compound & symmetry & method & mean imaginary dielectric constant ε₂ due to interband transitions at wavelengths of 800 to 2500 nm \\
\hline
tetragonal Ba2In4GaAl3 & P-4m2 & r2SCAN & 27 \\
monoclinic Pd2Ag4Au3 & C2/m & r2SCAN & 21 \\
tetragonal Zr3ZnAl2 & P4/mmm & r2SCAN & 30 \\
tetragonal HfCu2Ga2 & I4/mmm & r2SCAN & 27 \\
Hf5Al11 & P4mm & r2SCAN & 40 \\
rhombohedral Pd3PtAl3Ge & R3 & r2SCAN & 18 \\
orthorhombic Zr6Ru5Cu & Immm & r2SCAN & 38 \\
hexagonal PdNb4S8 & P63/mmc & r2SCAN & 15 \\
orthorhombic Hf2ZrO & Pnna & r2SCAN & 24 \\
monoclinic BaGaSn2 & P21/m & r2SCAN & 19 \\
tetragonal ZrCo4Si2 & P42/mnm & r2SCAN & 40 \\
tetragonal TiTa4Ir5 & P4/mmm & r2SCAN & 20 \\
Y4PtTe2S & P2/m & r2SCAN+rVV10 & 18 \\
orthorhombic Y6Zn5In & Immm & r2SCAN & 15 \\
hexagonal Ti4Ga3 & P63/m & r2SCAN & 40 \\
tetragonal TiMnFe2 & P4/mmm & r2SCAN & 31 \\
Ba2Pd6SnSb & C2/m & r2SCAN & 24 \\
tetragonal Ru2IrGa4 & I4/mmm & r2SCAN & 21 \\
tetragonal Ti4NbIr5 & P4/mmm & r2SCAN & 29 \\
Y3MgSc3Se8 & R-3m & r2SCAN & 3.4 \\
tetragonal ScPd7Te2 & I4/mmm & r2SCAN & 32 \\
Sr2YZrAs4 & P2/m & r2SCAN+rVV10 & 13 \\
YPtGe2 & Immm & r2SCAN & 22 \\
La2Ru3RhSi4 & P-4m2 & r2SCAN & 22 \\